## monoclinic CdZnAs4 [P21/c]
r2SCAN+rVV10 results
ρ: 5.32 g/cm^3
energy relative to competing phases: 1 meV/atom
cohesive energy: 2.71 eV atom⁻¹

## NH4In4IBr4 [P-4]
a fit to the RPA's screening (on r2SCAN's bands) results
screening parameter: 1.15 Å⁻¹

## tetragonal CuPdO2 [I4122], temperature: 300
Boltzmann equation in PET-MAD, on a structure that the potential relaxed and DFT didn't results
relative coherence contribution to the lattice thermal conductivity at 300 K (BTE, machine-learned potential): 0.86 %
fraction of the scattering of heat-carrying phonons arising from four-phonon (4ph) processes at 300 K in a Boltzmann transport calculation with a machine learning interatomic potential (MLIP): 12.1 %
phonon mean free path at which the normalized cumulative κ_L reaches 0.5 (BTE with an MLFF, T = 300 K): 115.6 nm
κ_ph(300 K) along a from Boltzmann transport with a machine-learned force field: 33.27 W m-1 K-1
lattice thermal conductivity along the b axis at 300 K from the Boltzmann transport equation with a machine-learning potential: 33.27 W m-1 K-1
lattice thermal conductivity along the c axis at 300 K (BTE, MLIP): 33.92 W m-1 K-1

## hexagonal Ni3Ge [P63/mmc]
r²SCAN results
ρ: 9.36 g/cm^3
energy relative to competing phases: 34 meV/atom
cohesive energy: 4.67 eV atom⁻¹
DOS at the Fermi level: 0.52 per eV per atom